Crystal; Symmetry; Method; Result
Sr2GeI2; No. 11; DFT-HSE06; calculated minimum vertical gap between the valence and conduction bands 0.59 eV
Sn2O3; No. 148; HSEsol; "calculated minimum vertical gap between the valence and conduction bands 3.45 eV; calculated energy gap including spin-orbit interaction 3.37 eV; theoretical density 5.51 g/cc; energy relative to competing phases 77 meV per atom"
Os3Al2Ge3; No. 118; DFT-HSE06; calculated minimum vertical gap between the valence and conduction bands 1.31 eV
RbAgCdTe2; No. 66; HSE06+D3; "calculated minimum vertical gap between the valence and conduction bands 1.96 eV; calculated energy gap including spin-orbit interaction 1.73 eV; theoretical density 6.18 g/cc; energy relative to competing phases 6 meV per atom"
CuMoO4; No. 14; r2SCAN+U; calculated minimum vertical gap between the valence and conduction bands 2.02 eV
AgGeSbO5; Pna21; DFT-HSE06; calculated minimum vertical gap between the valence and conduction bands 2.84 eV
MgBeSe2; No. 122; DFT-r2SCAN; calculated minimum vertical gap between the valence and conduction bands 3.26 eV
ordered CdTe0.5S0.5; No. 115; DFT-HSE06; calculated minimum vertical gap between the valence and conduction bands 1.34 eV